Computed values

PW91 gives the (0001) surface of dhcp Al in P63/mmc (11.7 Å film) a surface energy of 0.78 J/m². Measurements on Al (Fm-3m) find a mean surface energy of 0.98 J/m² (crystal-vapor).
DFT (LDA) gives the (100) surface of PdSe2 in Pa-3 (6.2 Å film) (remark: doubtful: it includes the strain energy of another functional's geometry) a surface energy of 0.48 J/m².
MACE-MPA-0 (machine-learned potential) gives the (110) surface of Fe3Co2Al in P4/mmm (5.9 Å film) a surface energy of 2.06 J/m².
DFT-PBE gives a (0 0 1)-oriented Ga2Al2SiO8 surface in C2/m, No. 12 (22.5 Å thick film) a surface energy of 1.50 J/m².
DFT-r2SCAN predicts that a (0 1 0)-oriented CoNiGe2 surface in Pmn21, No. 31 (10.7 Å thick film) has a surface energy of 2.39 J/m².
DFT-PBEsol gives a (1 0 0)-oriented TaNbO5 surface in Pmn21, No. 31 (9.6 Å thick film) (remark: doubtful: it includes the strain energy of another functional's geometry) a surface energy of 0.92 J/m².
PET-OMat-S (machine-learned potential) predicts that a (1 0 0)-oriented ordered Sc0.8Al0.2N surface in C2/m, No. 12 (18.0 Å thick film) has a surface energy of 3.05 J/m².
DFT-PBE predicts that a (1 0 0)-oriented ThCr2Si2-type LaPd2As2 surface (6.5 Å thick film) has a surface energy of 1.01 J/m².
PET-MAD-S 1.6 (machine-learned potential) gives a (1 0 0)-oriented LaRh2B2C surface in I4/mmm, No. 139 (5.8 Å thick film) a surface energy of 1.97 J/m².
SevenNet-l3i5 (machine-learned potential) gives a (1 1 1)-oriented fcc Co surface (6.1 Å thick film) a surface energy of 2.14 J/m². When Co (Fm-3m) is measured, the mean surface energy is 2.282 J/m² (high temperature, near melting point).
Buckingham (force field) gives a (1 0 1)-oriented rutile TiO2 surface in P42/mnm, No. 136 (10.0 Å thick film) a surface energy of 1.85 J/m². As measured, TiO2 (rutile, P42/mnm) has a mean surface energy of 2.2 J/m² (calorimetry).
PET-MAD-S 1.6+D3(BJ) (machine-learned potential) gives a (1 0 0)-oriented Sr2ZrTiO6 surface in I4/m, No. 87 (11.2 Å thick film) a surface energy of 1.43 J/m².
PBE+D3(BJ) gives a (1 1 0)-oriented AlAs surface (10.0 Å thick film) (remark: doubtful: it includes the strain energy of another functional's geometry) a surface energy of 0.98 J/m².
r2SCAN+D3(BJ)-ATM gives a (0 0 1)-oriented ordered Hf0.5Ti0.5N surface in Pmmn, No. 59 (10.5 Å thick film) a surface energy of 2.78 J/m².
r2SCAN+rVV10 gives a (10-10)-oriented wurtzite InP surface (14.6 Å thick film) (remark: doubtful: it includes the strain energy of another functional's geometry) a surface energy of 0.74 J/m². As measured, InP (F-43m) has a surface energy of 0.86 J/m² ((110) face, fracture surface energy).
MACE-MPA-0+D3(BJ) (machine-learned potential) gives a (1 1 0) slab of orthorhombic tridymite (SiO2) in C2221, No. 20 (13.2 Å thick film) a surface energy of 1.84 J/m². Measurements on SiO2 (phase not stated) find a mean surface energy of 0.287 J/m² (surface free energy in vacuo).
SevenNet-0 (machine-learned potential) gives a (0001)-oriented hexagonal LaCl3 surface (6.6 Å thick film) a surface energy of 0.35 J/m².
DFT-PBEsol gives the (110) surface of FeNiP4 in P2/m (10.0 Å film) (remark: doubtful) a surface energy of 1.05 J/m².
DFT-PBEsol predicts that a (0 1 0)-oriented ordered Zr0.25Ti0.75N surface in C2/m, No. 12 (6.1 Å thick film) has a surface energy of 2.94 J/m².
EAM (force field) predicts that the (001) surface of NiCu4 in C2/m (10.9 Å film) has a surface energy of 2.27 J/m².
SevenNet-l3i5 (machine-learned potential) gives the (110) surface of half-Heusler TiPtGe in F-43m (10.6 Å film) a surface energy of 1.40 J/m².
PBEsol+D3(BJ) predicts that the (11-20) surface of wurtzite InAs in P63mc (10.7 Å film) (remark: doubtful: it includes the strain energy of another functional's geometry) has a surface energy of 0.72 J/m². When InAs (F-43m) is measured, the surface energy is 0.43 J/m² (single crystal, (110) face, indentation).
DFT-PBE gives a (10-11)-oriented alpha-Al2O3 surface (7.9 Å thick film) a surface energy of 1.96 J/m². In the lab, Al2O3 (R-3c) shows a mean surface energy of 1 J/m² (from equilibrium with liquid nickel, sessile drop).
DFT-r2SCAN gives a (1 0 0)-oriented WGeSn surface in C2/m, No. 12 (4.3 Å thick film) (remark: doubtful: it includes the strain energy of another functional's geometry) a surface energy of 1.19 J/m².
optB88-vdW predicts that a (0 1 0)-oriented GeSi2N4 surface in P21/m, No. 11 (4.4 Å thick film) (remark: doubtful: it includes the strain energy of another functional's geometry) has a surface energy of 2.79 J/m².
DFT-r2SCAN predicts that a (1 1 0)-oriented Li3Cl2I surface in I4/mmm, No. 139 (5.5 Å thick film) has a surface energy of 0.05 J/m².
PET-OMat-S (machine-learned potential) predicts that a (11-20)-oriented AlBAs2 surface in R3m, No. 160 (5.6 Å thick film) has a surface energy of 0.64 J/m².
PET-OMat-S (machine-learned potential) predicts that a (1 1 0)-oriented GdN surface in Fm-3m, No. 225 (7.0 Å thick film) has a surface energy of 1.48 J/m².
DFT-PBEsol gives a (0 0 1)-oriented C54 TiSi2 surface (17.0 Å thick film) a surface energy of 2.14 J/m².
LAK predicts that a (1 1 0)-oriented Ge2Sb2Te5 surface in P-1, No. 2 (10.1 Å thick film) (remark: doubtful: it includes the strain energy of another functional's geometry) has a surface energy of 0.06 J/m².
DFT-PBEsol gives a (11-20)-oriented Ti2PtNiGe2 surface in R3m, No. 160 (4.1 Å thick film) a surface energy of 2.07 J/m².
vdW-DF-cx predicts that a (1 0 1)-oriented Ni2B surface in I4/mcm, No. 140 (6.4 Å thick film) (remark: doubtful: it includes the strain energy of another functional's geometry) has a surface energy of 2.80 J/m².